rev-vdW-DF2 predicts that the band of the skeletal bend at CH bonded to two C and Mg (mixed with the bend of CH bonded to two C and Mg; the higher in wavenumber of 2 such; 2 modes per cell) at the reacting site after the step O-SiMe3* + MgCp2 → O-Mg(C5H5)* + Si(C5H5)Me3 (earlier: SiMe3(NMe2) binds at O-H and loses NMe2 as HNMe2) on hydroxylated (101) face of α-cristobalite SiO2 with 4.9 OH nm⁻² present as single silanols (1.6 nm² cell) (remark: not checked against measurements; the product may have lower forms) has an infrared band strength per cell for out-of-plane polarisation of 0.1 km/mol.